bare RuAl(110), surface Ru atom (bonded to 6 Al and 4 Ru, and to N of the adsorbate; 0.2 Å above the adsorbate-free surface's top heavy atom) beside intact adsorbed NF3, coverage 1.00 per nm² by PBEsol ΔSCF on r²SCAN+rVV10 geometries (remark: its lab check passed, but had no case like this; at best metastable, as a reacted form is lower) => EB(Ru 3d5/2) − EB(substrate Ru 3d5/2) 0.34 eV